Calculated properties

Crystal  Space group  Case  Theory  Remark  Result
Ir2Pt  P-3m1  -  r2SCAN+SOC  -  volume 15 Å³ per atom
ordered Sn0.5Ge0.5  P-6m2  V_Sn× (site 2 of 3), 36-atom simulation cell  SOGGA  doubtful: the moment doesn't fit the electron count, so bands are partly filled on this k-mesh  net spin moment of the cell 0.842 μB; largest spin moment on one atom 0.115 μB
D022 niobium trialuminide  -  In_Nb, with 20% indium  optB88-vdW  -  density of states within about 0.4 eV of the Fermi level 0.436 states/eV per atom
Al5PAsSb3  R3m  V_Al× (next to 4 Sb), 40 atoms per supercell, pure elements as reference  SCAN  doubtful: it includes the strain energy of another functional's geometry  formation energy 2.5 eV
Nb4Sr3O12  Im-3  Ta_Nb, 1-in-8 replacement  PET-MAD-S 1.6 (machine-learned potential)  doubtful  substitution energy -0.5 eV
(100) ScNaK2F6 surface  I4/m  thickness t = 11.9 Å  DFT (r2SCAN)  -  theoretical band gap 5.7 eV
CdCa2AsSb  Cmc21  Cu_Cd, 1-in-6 replacement  hybrid DFT (HSE06)  -  theoretical widest gap near the Fermi level 1.140 eV; theoretical gap between filled and empty levels 0.000 eV
AgRbBr3  I4/m  V_Ag× (site 1 of 2), 30 atoms per supercell, pure elements as reference  MACE-MPA-0 (machine-learned potential)  -  formation energy 1.4 eV
(010) SrBa2S3 surface  Immm  thickness t = 9.3 Å  HSEsol+SOC  -  theoretical band gap 3.1 eV
Pt5Nb4Ge5  P1  V_Ge× (4-fold site), 28 atoms per supercell, pure elements as reference  DFT (PBEsol)  doubtful: it relaxed to a cell whose proportions differ from the given one's by over 8%  formation energy 4.2 eV
α-lead dioxide  -  Fe_Pb, with 6.25% iron  MS1  doubtful: the moment doesn't fit the electron count, so bands are partly filled on this k-mesh  net spin moment of the cell 2.973 μB; largest spin moment on one atom 2.136 μB
(100) Pd2Pt2Sr2P3 surface  I-4m2  thickness t = 4.2 Å  DFT (PBEsol)  -  work function 3.9 eV